DFT results

compound, space group, system, method, remark, result, observed
monoclinic CoNiSnS4, Cm, -, PBEsol, -, heat of formation -0.41 eV per atom, -
tetragonal Ga7As6Sb, I-4m2, under biaxial strain of +1.6% in the (001) plane, GFN1-xTB (tight binding), -, volume 25.1 Å3/atom, -
orthorhombic Pt3Cd3In2, Pmm2, constrained to the Pt3Cd3Ge2 lattice, PBEsol, -, density of states within about 0.2 eV of the Fermi energy 0.310 states/eV per atom, -
ZrSnSSe3, -, "2D form, uniaxially strained by +3.6% along a shortest lattice vector, transverse dimensions unchanged", vdW-DF-C09, -, strain energy 9.408 meV atom⁻¹; 2D uniaxial stress σ (positive in tension) 1.878 N/m, -
trigonal cesium hexafluorostannate(IV) (Cs2SnF6), P-3m1, -, PBE, -, volume 20.7 Å3/atom, -
ZrVS4, P-6m2, -, HSE03, -, largest single-site spin moment (m_max) 1.181 μB, -
CuMnP2O7, P21, -, PBE+U, -, net magnetic moment μ 0.36 Bohr magnetons per atom, -
orthorhombic MgCoGeO4, Imma, -, LDA, -, calculated E_gap 0.17 eV, -
rhombohedral NaBiPI, R3m, -, PET-OMat-S (machine-learned potential), -, volume 30.1 Å3/atom, -
orthorhombic MoVN2, Pmm2, constrained to the NbVN2 lattice, PBEsol, -, calculated E_gap 0.00 eV, -
2H-aluminum monophosphide, -, -, PET-OMat-S (machine-learned potential), -, bulk modulus B 83 GPa, AlP (F-43m): bulk modulus 95 GPa
trigonal Ti2YScO6, P3m1, -, PBE, -, density 4.918 g/cc; mean NN distance 2.152 Å; cell parameter a 3.547 Å; c-axis lattice parameter 10.09 Å; d_avg (Ti site to first-shell neighbours) 2.133 Å, -
trigonal Hg2Zn4Se5Te, P3m1, -, r2SCAN, -, calculated E_gap 0.00 eV, -
orthorhombic MgZn2O3, Cmc21, under biaxial strain of -1.5% in the (001) plane, rigid-ion Morse (force field), -, volume 11.6 Å3/atom, -
tetragonal La2CoAlO6, P4/mmm, -, r2SCAN, doubtful: it includes the strain energy of another functional's geometry, heat of formation -3.13 eV per atom, -
cubic Mn6IrFeN2, Fm-3m, "under biaxial strain of +2.4% in the (001) plane, other dimensions fixed", PBE, doubtful, net magnetic moment μ 0.58 Bohr magnetons per atom, -